Computed values

HfCl4 adsorbed on bare 4H-SiC(11-20) (non-dissociative adsorption, θ = 0.93 nm⁻²) was studied in rev-vdW-DF2//r2SCAN+rVV10 (remark: the same calculation in r2SCAN+rVV10 missed its lab check), where its adsorption energy E_ads (negative = exothermic) equals -2.76 eV.
Within RPBE//rev-vdW-DF2, MoO2(acac)2 adsorbed on Mo(110) (acac: acetylacetonate) (remark: the same calculation in rev-vdW-DF2 missed its lab check; some starts fell apart, so it may be short-lived) is found to have an E_ads (negative if bound) of -2.74 eV and a formation energy referenced to solid Mo and gas-phase CH4, H2O and H2 of 9.52 eV.
Within ωB97M-V//r2SCAN+rVV10, BCl3 over fluorinated rutile SnO2(110) bearing F at 4.7 nm⁻² in terminal and 4.7 nm⁻² in bridging sites (non-dissociative adsorption, θ = 0.78 nm⁻²) (remark: not checked against measurements; depends on the slab's thickness; at best metastable, as a reacted form is lower in r2SCAN+rVV10) is found to have an adsorption energy E_ads (negative = exothermic) of -0.43 eV.
NH3 adsorbed on AlN(0001), with NH2 on three in four of the top Al atoms and NH3 on the rest (non-dissociative adsorption, θ = 1.00 nm⁻²) was studied in r2SCAN+rVV10 in VASP (remark: not checked against measurements; the slab has an unscreened polarization field), where its adsorption energy E_ads (negative = exothermic) equals -0.26 eV.
Within rev-vdW-DF2, CH4 over Ir(111) partly covered by a (2×2) O adlayer of one-quarter monolayer in fcc threefold hollows (non-dissociative adsorption, θ = 0.98 nm⁻²) (remark: not checked against measurements) is found to have an adsorption energy E_ads (negative = exothermic) of -0.21 eV.
CH3C(NH)NH2 adsorbed on Al/Co-terminated CoAl(110) was studied in RPBE//rev-vdW-DF2 (remark: the same calculation in rev-vdW-DF2 missed its lab check), where its E_ads (negative if bound) equals -0.54 eV and its formation energy relative to CH4(g), NH3(g) and H2(g) equals 2.65 eV.
Within optB88-vdW//rev-vdW-DF2, RuO4 adsorbed on Ru(10-11) (remark: the same calculation in rev-vdW-DF2 missed its lab check; some starts fell apart, so it may be short-lived) is found to have an E_ads (negative if bound) of -6.20 eV and a formation energy referenced to solid Ru and gas-phase H2O and H2 of -0.11 eV.
Within RPBE-D3//r2SCAN+rVV10, MeOH adsorbed on Ge(100)-(2×1), with one OH and one H on each dimer, and every OH on the same side of the row (non-dissociative adsorption, θ = 0.78 nm⁻²) (remark: not checked against measurements) is found to have an adsorption energy E_ads (negative = exothermic) of -0.65 eV.